Ta3W3Mo in R3m / EAM (force field) / min. optical phonon freq. at Γ (imag. as negative): 108.7 cm^-1
AgCu9 in Pmmm / EAM (force field) / min. optical phonon freq. at Γ (imag. as negative): 44.83 cm^-1